{"formula": "La4CuAl3", "sg": "P4/mmm", "xc": "r²SCAN", "CIELAB lightness": 83, "colour parameter a*": 0.00, "colour coordinate b*": -1, "C* (CIELAB color)": 1}
{"formula": "Th2MgRuTl", "sg": "P21/m", "xc": "r²SCAN", "CIELAB lightness": 81, "colour parameter a*": -1, "colour coordinate b*": 3, "C* (CIELAB color)": 3}
{"formula": "Y2Zn5Sn", "sg": "Cmcm", "xc": "r²SCAN", "CIELAB lightness": 77, "colour parameter a*": 4, "colour coordinate b*": 1, "C* (CIELAB color)": 4}
{"formula": "MgIn2Ga2", "sg": "P4/mbm", "xc": "r²SCAN", "CIELAB lightness": 94, "colour parameter a*": 0.00, "colour coordinate b*": -1, "C* (CIELAB color)": 1}
{"formula": "LuCu4Al8", "sg": "I4/mmm", "xc": "r²SCAN", "CIELAB lightness": 85, "colour parameter a*": 0.00, "colour coordinate b*": -1, "C* (CIELAB color)": 1}
{"formula": "Hf2Zn3In3", "sg": "Pmmm", "xc": "r²SCAN", "CIELAB lightness": 80, "colour parameter a*": 0.00, "colour coordinate b*": -1, "C* (CIELAB color)": 2}
{"formula": "CeAl2Ge2", "sg": "P-3m1", "xc": "r²SCAN", "CIELAB lightness": 73, "colour parameter a*": 0.00, "colour coordinate b*": -2, "C* (CIELAB color)": 2}
{"formula": "Y6BiSe3S2", "sg": "C2/m", "xc": "r²SCAN", "CIELAB lightness": 62, "colour parameter a*": 17, "colour coordinate b*": 13, "C* (CIELAB color)": 21}
{"formula": "Sc6MoSb2", "sg": "P-62m", "xc": "r²SCAN", "CIELAB lightness": 74, "colour parameter a*": 6, "colour coordinate b*": 3, "C* (CIELAB color)": 7}
{"formula": "AgS", "sg": "P63/mmc", "xc": "r²SCAN", "CIELAB lightness": 42, "colour parameter a*": 15, "colour coordinate b*": -9, "C* (CIELAB color)": 17}
{"formula": "SrAu5Si2Bi", "sg": "P4/mmm", "xc": "r²SCAN", "CIELAB lightness": 83, "colour parameter a*": -3, "colour coordinate b*": -2, "C* (CIELAB color)": 3}
{"formula": "ZrPt2Cu", "sg": "Pmmn", "xc": "r²SCAN", "CIELAB lightness": 79, "colour parameter a*": 0.00, "colour coordinate b*": 3, "C* (CIELAB color)": 3}
{"formula": "Cu8ZnGe2", "sg": "Immm", "xc": "r²SCAN", "CIELAB lightness": 84, "colour parameter a*": 8, "colour coordinate b*": 15, "C* (CIELAB color)": 17}
{"formula": "SrRhIrAs2", "sg": "I-4m2", "xc": "r²SCAN", "CIELAB lightness": 69, "colour parameter a*": 3, "colour coordinate b*": 1, "C* (CIELAB color)": 3}
{"formula": "1T-TaSe2", "sg": "P-3m1", "xc": "r2SCAN+rVV10", "CIELAB lightness": 67, "colour parameter a*": 7, "colour coordinate b*": 24, "C* (CIELAB color)": 25}
{"formula": "Ti2NbPd", "sg": "P4/mmm", "xc": "r²SCAN", "CIELAB lightness": 86, "colour parameter a*": -3, "colour coordinate b*": 11, "C* (CIELAB color)": 11}
{"formula": "Ni2Pt3Au", "sg": "P4/mmm", "xc": "r²SCAN", "CIELAB lightness": 85, "colour parameter a*": 0.00, "colour coordinate b*": 2, "C* (CIELAB color)": 2}
{"formula": "Y4AgTe2Se", "sg": "P2/m", "xc": "r2SCAN+rVV10", "CIELAB lightness": 63, "colour parameter a*": 3, "colour coordinate b*": 7, "C* (CIELAB color)": 8}
{"formula": "Zr2AgZn2", "sg": "P4/mbm", "xc": "r²SCAN", "CIELAB lightness": 79, "colour parameter a*": 0.00, "colour coordinate b*": 5, "C* (CIELAB color)": 5}
{"formula": "Zr3Au4", "sg": "I4/mmm", "xc": "r²SCAN", "CIELAB lightness": 78, "colour parameter a*": -1, "colour coordinate b*": 0.00, "C* (CIELAB color)": 1}
{"formula": "Sr4Al5", "sg": "P63/mmc", "xc": "r²SCAN", "CIELAB lightness": 79, "colour parameter a*": -2, "colour coordinate b*": 5, "C* (CIELAB color)": 6}
{"formula": "TaNbFe", "sg": "I4mm", "xc": "r²SCAN", "CIELAB lightness": 81, "colour parameter a*": 2, "colour coordinate b*": 0.00, "C* (CIELAB color)": 2}
{"formula": "LuCd3", "sg": "Cmcm", "xc": "r²SCAN", "CIELAB lightness": 81, "colour parameter a*": 1, "colour coordinate b*": 1, "C* (CIELAB color)": 1}
{"formula": "La2ScPd2", "sg": "P4/mbm", "xc": "r²SCAN", "CIELAB lightness": 77, "colour parameter a*": -3, "colour coordinate b*": 2, "C* (CIELAB color)": 3}
{"formula": "NbCo2B4", "sg": "Immm", "xc": "r²SCAN", "CIELAB lightness": 78, "colour parameter a*": 0.00, "colour coordinate b*": 4, "C* (CIELAB color)": 4}
{"formula": "Mg6Rh5Cu", "sg": "Immm", "xc": "r²SCAN", "CIELAB lightness": 83, "colour parameter a*": -2, "colour coordinate b*": 6, "C* (CIELAB color)": 6}
{"formula": "Ta2Fe3Sn", "sg": "P63/mmc", "xc": "r²SCAN", "CIELAB lightness": 78, "colour parameter a*": -2, "colour coordinate b*": 3, "C* (CIELAB color)": 4}
{"formula": "Rh6Al5Si", "sg": "Immm", "xc": "r²SCAN", "CIELAB lightness": 72, "colour parameter a*": 4, "colour coordinate b*": 4, "C* (CIELAB color)": 5}
{"formula": "SrCa5Zn4", "sg": "P4/mmm", "xc": "r²SCAN", "CIELAB lightness": 81, "colour parameter a*": 1, "colour coordinate b*": 5, "C* (CIELAB color)": 5}
{"formula": "ordered Hf0.5Zr0.5Ga", "sg": "I41md", "xc": "r²SCAN", "CIELAB lightness": 71, "colour parameter a*": 3, "colour coordinate b*": 0.00, "C* (CIELAB color)": 3}
{"formula": "Sc3Ni4Zn4", "sg": "Immm", "xc": "r²SCAN", "CIELAB lightness": 84, "colour parameter a*": -1, "colour coordinate b*": 3, "C* (CIELAB color)": 4}
{"formula": "Sr4Zn3Sb8", "sg": "I-42m", "xc": "r2SCAN+rVV10", "CIELAB lightness": 59, "colour parameter a*": 18, "colour coordinate b*": -10, "C* (CIELAB color)": 21}